DFT results

monoclinic Y2O3, selenium-on-oxygen substitution (SeO) (site 5 of 5), 1 out of 18 by HSE06 -> average distance from the impurity site to the 5 nearest atoms 2.765 Å, atomic volume change ΔΩ/Ω0 5.225 %
CaZrFe4Si4 [P4/mmm], Ge substituting for Si (5-fold site), 1 in 16 by PBEsol (remark: doubtful) -> average distance from the impurity site to the 5 nearest atoms 2.308 Å